DFT results

According to r²SCAN, Co₃BeSi₄ (space group R3, rhombohedral) has a volume of 10.6 Å3/atom.
At the r²SCAN+rVV10 level, SrGe2S2 (space group P-3m1) shows a density of 3.76 g/cc, a decomposition energy ΔE_d (compound minus competing phases) of 85 meV/atom, an energy of cohesion of 4.32 eV atom⁻¹ and a density of states at the Fermi energy of 0.03 per eV per atom.
At the r²SCAN with the gap of HSE06, with independent particles level, GaAl₆Sb₇ (space group R3, rhombohedral) shows a highest principal refractive index n_max (1310 nm) of 3.31.
According to r²SCAN, Pt₂Ag₂Be (space group P6₃/mmc, hexagonal) has a volume of 14.6 Å3/atom.
At the r²SCANh level, Cs3Lu2Ge3TaTeO16 (space group Cm) shows a magnetic moment per atom of 0.00 Bohr magnetons per atom.
According to r²SCAN with the coupling to phonons, ScW₂C₃ (space group P6̄m2, hexagonal) has an electronic specific heat coefficient γ calculated with r2SCAN of 9.16 mJ/(mol K²).
At the r²SCAN, of the electrons alone, at long wavelengths level, Cs₃Li₂ScCl₂F₆ (space group P3̄m1, trigonal) shows a Δn of 0.024 and a refractive index n of 1.528.
According to r²SCAN, the (010) surface of Y2Mo3O12 (space group C2/c) has a VBM depth below vacuum of 8.08 eV.
At the r²SCAN level, the (0001) face of Ca₂Rh₃In (space group P6₃/mmc, hexagonal) shows a specific surface energy of 1.11 J/m^2.
According to HSE, TaFeRuIn (space group F4̄3m, cubic) has a calculated E_g of 0.00 eV.
According to r²SCAN, beryllium diphosphide (space group Pna2₁, orthorhombic) has a shear elastic modulus of 66 GPa and an E of 158 GPa.
At the r²SCAN level, the (110) surface of VWTc2 (space group Fm-3m) shows a specific surface energy of 3.10 J/m^2.
At the r²SCAN level, Hg3ZnAs2Br2 (space group Pc) shows a magnetic moment per atom of 0.00 Bohr magnetons per atom.
At the r²SCAN+U level, FeB₂O₄ (space group I4̄, tetragonal) shows a compression modulus of 187 GPa.
At the vdW-DF-cx level, Rh₃Ge₂Sb (space group P6/mmm, hexagonal) shows a magnetic moment per atom of 0.00 Bohr magnetons per atom.
According to r²SCAN, Tb₄CO₃ (space group P2/c, monoclinic) has a compression modulus of 154 GPa.
According to GGA-PBEsol, Lu₅YN₄ (space group R3̄m, rhombohedral) (remark: the magnetic order is undecided) has a maximum magnetic moment on an individual atom of 0.33 μ_B, a magnetisation μ_0M of 0.06 T, an absolute DOS spin polarization at E_F of 5 % and a lowest energy among non-FM spin configurations, referenced to FM of 0.0 meV per magnetic atom.
According to r²SCAN, for the best-conducting or the mean polarisation, LiTiO₂ (space group Pmmn, orthorhombic) (remark: above a zero of ε1 at 1.10 eV that is too damped to count) has an energy of the first plasmon for the polarisation of highest conductivity or averaged over polarisations of 2.18 eV.
According to Boltzmann equation in r²SCAN+U, with Mg's mass set to 58.7, MgNiO₂ (space group I4₁/amd, tetragonal) (temperature: 300, grain: 20, mass of: Mg, mass: 58.7) (remark: without scattering by spins) has a κ_lat,b(300 K) from r²SCAN+U BTE calculations with the mass of one atomic species changed of 39.04 W/mK, a lattice thermal conductivity along the c axis at room temperature (BTE, r2SCAN+U, one element's mass altered) of 37.67 W/mK and a r2SCAN+U mean phonon thermal conductivity κ_ph from the Boltzmann transport equation for 20 nm grains at room temperature with the mass of one atomic species altered of 7.66 W/mK.
At the r²SCAN level, the (001) face of molybdic anhydride (space group Pc, monoclinic) shows a specific surface energy of 0.29 J/m^2.
According to r²SCAN, Ca₅Al₂P₆ (space group Pbam, orthorhombic) has a volume of 22.0 Å3/atom.
At the r²SCAN level, ScNb₉ (space group P4/m, tetragonal) shows a volume of 18.6 Å3/atom.
According to r²SCAN, NaFeS₂ (space group C2/c, monoclinic) has a calculated E_g of 1.27 eV.
According to r²SCAN+U, Co₃Mn₇O₁₁ (space group P2₁, monoclinic) has a volume of 12.1 Å3/atom.